Within HSE06 on r2SCAN geometries, an O atom (bonded to 4 In; 3.16 Å from the defect) at an O vacancy holding one H (charge +1; as H on metal; the missing O was bonded to 2 In and 2 Zn; nearest metals Zn at 2.2 Å, In at 2.2 Å, Zn at 2.6 Å, Zn at 2.6 Å and In at 2.7 Å) in amorphous InGaZnO_x (In/Ga/Zn molar ratio 5/1/6) (remark: such values missed their lab check; a learned potential made the glass) is found to have a nuclear quadrupole coupling constant C_Q of ¹⁷O of 4.05 MHz.
conversion of the ring species cyclo[C(CC)CHCH(O)CHCHCH]* to cyclo[C(CC)CCH(O)CHCHCH]* with release of H* onto Mo(111) was studied in RPBE//rev-vdW-DF2 (remark: not checked against measurements), where its reaction energy with each species adsorbed separately equals -0.37 eV.
Within DFT (r2SCAN), Se on Si's site next to interstitial O in diamond cubic Si [Fd-3m] (net spin 0 μB at charge +2 and 1 μB at charge +1) (remark: this method missed its lab check) is found to have a charge-state transition level (+1/+2) referenced to the VBM of 0.27 eV and a charge-state transition level (+1/+2) under the CBM of 0.51 eV.
Within r2SCAN+rVV10//rev-vdW-DF2, CH3CH2C(O)CCHCHC(a) → CH3CH2CO(a) + CCHCHC(a) on the cobalt (0001) surface (remark: not checked against measurements; its magnetic state may differ from rev-vdW-DF2's) is found to have a reaction energy with each species adsorbed separately of 0.60 eV.
Al-site Ni in CuAl2 [I4/mcm, #140] was studied in RPBE on r2SCAN geometries (remark: not checked against measurements), where its dissolution energy of Ni with elemental bulk Ni and Al as reference states equals 0.26 eV.
Within r2SCAN+rVV10, monoclinic P21/c ZrO2 with 12.5% cation-site Sc doping and 3.12% of O sites vacant for charge compensation (stress-free, one quasi-random Zr28Sc4O62 cell) (remark: not checked against measurements) is found to have an arithmetic mean of the Voigt and Reuss bulk moduli of 181 GPa and a Hill shear modulus, GH of 86 GPa.
the aqueous conversion of [Cu(C2H8N2)2(H2O)2]²⁺ (octahedral, doublet, ligand bound by 4 amine N) to [Cu(C2H8N2)2(H2O)]²⁺ (square pyramidal, doublet, ligand bound by 4 amine N) (balanced by liquid water; ligand, in any protonation state: ethylenediamine) was studied in PBE0-D3(BJ)/SMD//B3LYP-D4 with no outer waters (remark: not checked against measurements), where its ΔG°(25 °C) equals -5.4 kJ mol⁻¹.
gaseous WH2(HCOO)Cp was studied in PW6B95-D3(BJ)//ωB97X-D3(BJ), where its spin-splitting energy E(S = 1) − E(S = 0) equals 29.5 kJ mol⁻¹.
the reaction 1/2 [RhCl(PF3)2]2(g) + 1/10 Si2H6(g) → Rh(s) + 2 PF3(g) + 1/5 SiCl2(g) + 3/5 HCl(g) was studied in optB88-vdW//rev-vdW-DF2 (remark: this method missed its lab check, putting depositions too far uphill), where its ΔE_elec of reaction equals 1.07 eV, its Gibbs reaction energy at 200 °C, all gases at 1 bar each equals -0.74 eV, its Gibbs reaction energy at 300 °C, all gases at 1 bar each equals -1.09 eV and its Gibbs reaction energy at 400 °C, all gases at 1 bar each equals -1.42 eV.
Within ωB97M-V with measured sublimation enthalpies, the reaction Ir(Me-amd)(CO)2(g) → Ir(s) + 1/2 CH3CHNCH3(g) + 1/2 CH3NCCH2(g) + CH2NH(g) + 2 CO(g) (Me-amd: N,N'-dimethylacetamidinate) (remark: this method missed its lab check) is found to have an enthalpy of reaction at 298 K of 2.21 eV.
H interstitial migration in Nb2N [P-31m, #162] (at the highest saddle for diffusion in three dimensions, H next to 4 Nb and 3 N) was studied in DFT (r2SCAN), where its H Bader charge equals -0.57 e and its Bader atomic volume of hydrogen equals 4.0 Å3.
Within rev-vdW-DF2, the reaction Al(N(CH3)2)Br* → AlBr* + N(CH3)2* on Al-terminated γ-TiAl(110) (remark: this method missed its lab check) is found to have an intrinsic activation energy of the surface step, from the adsorbed reactant of 0.92 eV.
Within LAK on r2SCAN geometries, an O atom (bonded to 1 In, 1 Ga and 2 Zn; 2.63 Å from the defect) at interstitial H (charge +1; as a hydroxyl; nearest metals Ga at 2.5 Å, In at 2.5 Å, In at 2.6 Å, Ga at 2.7 Å and In at 2.8 Å) in amorphous InGaZnO_x (In/Ga/Zn molar ratio 4/2/3) (remark: such values missed their lab check; a learned potential made the glass) is found to have a nuclear quadrupole coupling constant C_Q of ¹⁷O of 1.47 MHz.
the 64° (-1 -3 5)/(-2 0 1) asymmetric grain boundary in MnP-type NiSi was studied in LAK + Landauer transport (remark: the same calculation in r2SCAN missed its lab check on pure metals' clean boundaries), where its RA equals 2.40 fΩ m², its 1 − T̄ for electrons incident from the (-1 -3 5) grain (T̄ = mean transmission probability) equals 56.1 %, its 1 − T̄ for electrons incident from the (-2 0 1) grain (T̄ = mean transmission probability) equals 61.3 % and its area-normalised Landauer conductance, G/A equals 0.2449 ×10¹⁵ S/m².
Within ωB97M-V//ωB97X-D3(BJ), removal of a neutral CF3 fragment from ZnH(CF3)⁺ in vacuum to leave ZnH⁺ (remark: not checked against measurements) is found to have a ΔE of dissociation at 0 K of 0.85 eV.
the transition state of the gas-phase oxidative addition Rh(CH2CHCH2)(CO)2 + Si2H6 → Rh(CH2CHCH2)(SiH3)2(CO)2 (singlet path) was studied in ωB97X-D3(BJ), where its modulus of the imaginary frequency ω‡ equals 163 cm^-1 and its net Hirshfeld charge on the first reactant moiety equals 0.12 e.
Within HSE06 on r2SCAN+rVV10 geometries, antipolar orthorhombic (Pbca) HfO2 with La on 6.25% of the cation sites and Ta on 6.25% of the cation sites (stress-free, one quasi-random Hf28La2Ta2O64 cell) (remark: not checked against measurements) is found to have a theoretical band gap (counting any defect levels) of 5.2 eV.
an O vacancy near the interface of amorphous Al2O3 on cubic bixbyite In2O3(001) (0.1 Å into the amorphous Al2O3 from interface 1, total charge +2, reaction: H in the O vacancy + H on a nearby anion → the vacancy + H2) was studied in hybrid DFT (HSE06) (remark: one path at one site in one model; an end point may not be fully relaxed; may include a change elsewhere in the stack; more than one step, with one saddle converged; the reactants have a lower arrangement; not checked against measurements), where its forward activation energy equals 0.12 eV.
α-ThSi2-type LaSi2 [I41/amd] ((100) top surface, current in that plane and perpendicular to [010], single crystal with fully diffuse surfaces) was studied in r2SCAN + a Boltzmann size-effect model (remark: not checked against measurements; its bulk resistivity comes from a calculation that missed its lab check), where its 295 K resistivity of a square nanowire, 5 nm × 5 nm cross-section equals 59.0 μΩ cm, its 295 K resistivity of a square nanowire, 10 nm × 10 nm cross-section equals 40.8 μΩ cm and its 295 K resistivity of a square nanowire, 20 nm × 20 nm cross-section equals 32.0 μΩ cm.
Within harmonic transition-state theory on r2SCAN+rVV10//rev-vdW-DF2, CH3NH* dissociation to CH3N* + H* on the HfN(100) surface exposing both Hf and N (remark: the same calculation in rev-vdW-DF2 missed its lab check on barriers; the program warned about an electronic state) is found to have a log10 of the rate constant of the forward reaction in s⁻¹ at 200 °C of -1.6, a log10 of the rate constant of the forward reaction in s⁻¹ at 300 °C of 1.2, a log10 of the rate constant of the forward reaction in s⁻¹ at 400 °C of 3.1 and a log10 of the reverse reaction rate per site in s⁻¹ at unit coverages and 300 °C of 0.5.
Within optB88-vdW//r2SCAN+rVV10, the reaction [C6H5S]* + HfCl4 → Cl* + [C6H5S]HfCl3 at a full inhibitor layer of benzenethiol (bound by PhSH + NH2* → C6H5S* + NH3; 3.4 per nm²) on a-Si3N4 with an areal density of 4.3 per nm² for NH2 and 4.3 per nm² for NH (1.16 nm² cell) (remark: not checked against measurements; its edge-sharing tetrahedra may be unusually reactive; one patch of a glass that a learned potential made; the slab has a lower form) is found to have a TS energy relative to separated reactants of 1.49 eV, an activation energy Ea referenced to the adsorbed state of 2.08 eV, a ΔE_rxn (separated reactants → adsorbed products) of 0.06 eV and a reaction energy including product desorption, relative to the separated reactants of 0.73 eV.
gaseous Si(SiH3)Cl2⁺ (singlet, cation of: dichloro(silyl)silicon) was studied in ωB97X-D3(BJ), where its Si–Si separation equals 2.359 Å, its distance from central Si to ligand Cl equals 1.966 Å, its Cl-Si-Cl angle (at the central atom) equals 115 degrees, its smallest Cl-Si-Si angle (at the central atom) equals 122 degrees and its largest Cl-Si-Si angle (at the central atom) equals 123 degrees.
the transition state of the gas-phase reaction Si(CH3)3(N(CH3)2) + SiF(OSiH3)3 → SiF(CH3)3 + Si(OSiH3)3(N(CH3)2) (singlet path; second reactant: a molecular model of a fluoride; surface modeled: silica) was studied in ωB97X-D3(BJ), where its modulus of the imaginary frequency ω‡ equals 106 cm^-1 and its net Hirshfeld charge on the first reactant moiety equals 0.17 e.
Within DFT (r2SCAN), the Σ13 (510)[001] symmetric tilt grain boundary in rock-salt TiN (remark: not checked against measurements) is found to have a grain-boundary energy γGB of 2.165 J/m² and an excess volume per unit interface area of 1.24 Å.